DFT results

The Ta_Hf-Ca_Hf complex in monoclinic HfO₂ (charge -2, spin 1/2, about C1 symmetry, nucleus: Hf with 7 O at 2.06 to 2.25 Å, 3.43 Å from the atom with the most spin) was studied in r²SCAN on HSE06 geometries (remark: hardly checked against measurements for such a metal; the isotropic part lacks core polarization), where its isotropic hyperfine coupling constant of ¹⁷⁷Hf equals 8.68 MHz and its axial part (A∥ − A_iso)/2 of the ¹⁷⁷Hf hyperfine tensor equals 0.47 MHz.